PBEsol predicts that (110)-twinned MnP-type NiSi with Ni replaced by Ti at the twin boundary (number of solute atoms per unit GB area = 1.47 nm⁻²) (remark: not checked against measurements) has a lowest segregation energy relative to the same kind of site in bulk NiSi (negative if bound) of -0.69 eV.